crystal & symmetry & case & functional & result \\
\hline
ScAlN2 & P4/mmm & -1.2% biaxial strain in the (001) plane & SCAN & strain energy Es 4.340 meV atom⁻¹; average in-plane stress (σxx + σyy)/2 (tensile > 0) -6.116 GPa \\
monoclinic WO3 & P21/c, No. 14 & +3% uniaxial strain along [010] & PET-MAD-S 1.6 (machine-learned potential) & strain energy Es 3.178 meV atom⁻¹; uniaxial stress σ (positive in tension) 1.984 GPa \\
monoclinic ordered Al0.25In0.75P0.75Sb0.25 & Pm, No. 6 & +1.2% uniaxial strain along [100] & DFT-LDA & strain energy Es 0.684 meV atom⁻¹; uniaxial stress σ (positive in tension) 0.728 GPa \\
tetragonal ordered Hf0.25Zr0.5Ti0.25O2 & I-42m, No. 121 & +2% biaxial strain in the (001) plane & r²SCAN+D3(BJ) & strain energy Es 13.98 meV atom⁻¹; average in-plane stress (σxx + σyy)/2 (tensile > 0) 9.989 GPa \\
monoclinic La2Rh2Ag & P2/m, No. 10 & +2.4% biaxial strain in the (001) plane & PET-MAD-S 1.6 (machine-learned potential) & strain energy Es 10.70 meV atom⁻¹; average in-plane stress (σxx + σyy)/2 (tensile > 0) 2.925 GPa \\
rock-salt PbSe & Fm-3m & +5.4% shear strain between [001] and [110] & DFT-LDA & strain energy Es 5.051 meV atom⁻¹; shear stress 1.107 GPa \\
zinc blende ZnSe & F-43m, No. 216 & -1.5% uniaxial strain along [001] & Stillinger-Weber (force field) & strain energy Es 0.970 meV atom⁻¹; uniaxial stress σ (positive in tension) -0.903 GPa \\
h-BN & P63/mmc & -0.5% uniaxial strain along [11-20] & rev-vdW-DF2 & strain energy Es 0.622 meV atom⁻¹; uniaxial stress σ (positive in tension) -4.248 GPa \\
orthorhombic CaAg4P2 & Cmmm, No. 65 & -1.6% biaxial strain in the (001) plane & PET-MAD-S 1.6 (machine-learned potential) & strain energy Es 3.616 meV atom⁻¹; average in-plane stress (σxx + σyy)/2 (tensile > 0) -2.034 GPa \\
phenacite-type Ge3N4 & - & -2% biaxial strain in the (10-10) plane & r2SCAN meta-GGA & strain energy Es 11.68 meV atom⁻¹; average in-plane stress (σxx + σyy)/2 (tensile > 0) -7.727 GPa \\
trigonal Sn3Pt2S8Se2 & P3m1, No. 156 & -0.5% uniaxial strain along [11-20] & PET-OMat-S+D3(BJ) (machine-learned potential) & strain energy Es 0.174 meV atom⁻¹; uniaxial stress σ (positive in tension) -0.577 GPa \\
Mn2AlB2 MAB phase & Cmmm, No. 65 & +1% biaxial strain in the (001) plane & HSEsol & strain energy Es 3.405 meV atom⁻¹; average in-plane stress (σxx + σyy)/2 (tensile > 0) 6.186 GPa \\